Computed values

## C9H22ClNO6 (P-1)
r²SCAN+rVV10 results
first-neighbor distance r(H–O): 0.97 Å
first-neighbor distance r(H–N): 1.04 Å
first-neighbor distance r(C–H): 1.09 Å
first-neighbor distance r(H–Cl): 2.05 Å